Crystal & Symmetry & Case & Method & Average distance from each atom to its closest neighbor [Å] & Mean distance d$_{avg}$ of the 4 nearest atoms from the Na site [Å] \\
\hline
NaCuHgSiS4 & I-4 & on the lattice of CuAgHgSiS4 & HSE & 2.263 & 2.605 \\